crystal; system; functional; shortest nonbonded distance from adsorbate N to surface Cl [Å]; largest change in N-O bond length on adsorption [Å]
NO on chlorinated m-HfO2(-111) with 2.3 on-top and 6.9 bridge-bonded Cl per nm²; associative (non-dissociative) adsorption at 0.76 nm⁻²; r2SCAN+rVV10; 3.13; -0.003